Calculated properties

Q: What does our DFT code (rVV10) give for the CBrI(CN)₂ model?
A: The lattice energy is 93.7 kJ mol⁻¹ and the volume per mole is 94.8 cm³/mol.

Q: What does our DFT code (PBE-D3) give for the CBr₃(CN) model?
A: The lattice energy is 61.6 kJ mol⁻¹ and the volume per mole is 89.5 cm³/mol.

Task: estimate the Quantum ESPRESSO (B86bPBE-XDM) result for SiH2ClI.
Answer: lattice energy 50.2 kJ mol⁻¹ and volume per mole 66.6 cm³/mol

Task: estimate the VASP (PBE-MBD) result for the CHBr(CH₃)₂ model.
Answer: lattice energy 46.1 kJ mol⁻¹ and volume per mole 70.4 cm³/mol

Task: estimate the VASP (PBE-TS) result for the CBr₂(CH₃)(CN) model.
Answer: lattice energy 64.5 kJ mol⁻¹ and volume per mole 90.4 cm³/mol

Task: estimate the VASP (PBE-MBD) result for the GeF₂I(CN) model.
Answer: lattice energy 62.5 kJ mol⁻¹

Task: estimate the VASP (PBE-TS) result for CHBr2(CH3).
Answer: lattice energy 54.2 kJ mol⁻¹ and volume per mole 74.2 cm³/mol

Q: What does our DFT code (PBE-D3) give for the SiHF(CN)₂ model?
A: The lattice energy is 145 kJ mol⁻¹, the volume per mole is 54.5 cm³/mol and the density ρ is 1.84 g/cm³.

Q: What does VASP (vdW-DF2) give for GeHI2(CN)?
A: The lattice energy is 85.9 kJ mol⁻¹ and the volume per mole is 105 cm³/mol.

Q: What does r²SCAN-D4 give for the GeFBrI(CH₃) model?
A: The lattice energy is 61.8 kJ mol⁻¹ and the volume per mole is 93.5 cm³/mol.

Task: estimate the r²SCAN-D4 result for the SiHCl₃ model.
Answer: lattice energy 39.6 kJ mol⁻¹ and density ρ 1.83 g/cm³